Computed values

compound	space group	case	method	remark	result
rhombohedral BaGa2B2O7	#155	-	HSE06	doubtful	hole effective mass (harmonic mean over directions) 7.676 m_e
Au2AlInS4	P2221	-	PBEsol	-	hole effective mass (harmonic mean over directions) 1.037 m_e
tetragonal MgAg2ZrSe4	#82	(001)-plane biaxial strain: +3.6%	PBEsol	-	hole effective mass (harmonic mean over directions) 0.958 m_e; strain energy 6.307 meV atom⁻¹; mean biaxial stress (tension positive) 1.062 GPa
monoclinic C8H18N4O6	#14	under an applied pressure of 2 GPa	N12	doubtful	hole effective mass (harmonic mean over directions) 6.619 m_e
orthorhombic CsAgZnSe2	#67	same cell size and shape as CsAuZnSe2	r2SCAN	-	hole effective mass (harmonic mean over directions) 0.775 m_e
rhombohedral Mg2AsBiO6	#146	same cell size and shape as Mg2ScBiO6	PBEsol	-	hole effective mass (harmonic mean over directions) 2.624 m_e; polycrystalline shear modulus in the Voigt-Reuss-Hill approximation 65.04 GPa; aggregate Young's modulus Y (VRH) 167.9 GPa; C11 244.0 GPa; C12 98.15 GPa
orthorhombic ScOBr	#59	-	HLE17	doubtful	hole effective mass (harmonic mean over directions) 2.104 m_e
CTe2	Pbcn	+2.4% biaxial strain in the (001) plane, other dimensions held	r²SCAN+D3(BJ)	-	hole effective mass (harmonic mean over directions) 0.570 m_e; strain energy 1.879 meV atom⁻¹; mean biaxial stress (tension positive) 0.324 GPa
orthorhombic RbGeCl3	#31	-	PBEsol	-	hole effective mass (harmonic mean over directions) 1.644 m_e; energy relative to the R-3 phase 20.62 meV atom⁻¹
monoclinic Zn2Sb2O7	#12	-	r2SCAN	doubtful: the cell may not be fully relaxed	hole effective mass (harmonic mean over directions) 2.678 m_e
orthorhombic LuSeCl	#59	-	LMBJ	doubtful	hole effective mass (harmonic mean over directions) 0.803 m_e
rhombohedral CaAgTeBr	#166	same cell size and shape as CaAgTeI	rev-vdW-DF2	-	hole effective mass (harmonic mean over directions) 0.539 m_e